formula & symmetry & case & method & DOS within ~0.4 eV of E$_F$ [states/eV per atom] \\
\hline
Bi$_3$Zr$_5$As & P6$_3$/mcm & - & PBE & 0.616 \\
ZrHfSe$_2$Te$_2$ & P3m1 & neutral zirconium-on-hafnium antisite (Zr$_{\mathrm{Hf}}$), 24-atom cell & PBEsol & 0.244 \\